DFT results

Compound	Symmetry	Case	Theory	Remark	ΔE_sub [eV]
Sc3Ir2Ga3	P31m	Hf substituting for Sc, 1 in 9	OFR2	doubtful: it includes the strain energy of another functional's geometry	0.00
tetragonal Ba3Pt4Sn4	I-42m, tetragonal	lanthanum replacing barium (LaBa), 1-in-9 replacement	vdW-DF	doubtful: it includes the strain energy of another functional's geometry	0.10
rhombohedral Al2IrLa	R3m, rhombohedral	cobalt replacing iridium (CoIr), 1-in-16 replacement	PET-OMat-S (machine-learned potential)	-	1.38
monoclinic C3HfTi5	C2/m, monoclinic	zirconium replacing hafnium (ZrHf), 1-in-4 replacement	r²SCAN+SOC	doubtful: it includes the strain energy of another functional's geometry	0.18
rhombohedral CHf2Mg	R3m, rhombohedral	boron replacing carbon (BC), 1-in-7 replacement	r2SCAN	-	1.20
monoclinic Pt2Se3Te	P2/m, monoclinic	bismuth replacing tellurium (BiTe), 1-in-4 replacement	HSE06	doubtful: it includes the strain energy of another functional's geometry	0.26
rhombohedral Co3Mn4	R-3, rhombohedral	cadmium replacing manganese (CdMn) (next to 6 Co and 2 Mn), 1-in-16 replacement	MACE-MPA-0 (machine-learned potential)	-	1.57
monoclinic Al5Mo	C2/c, monoclinic	strontium replacing molybdenum (SrMo), 1-in-6 replacement	LDA	doubtful: it includes the strain energy of another functional's geometry	3.60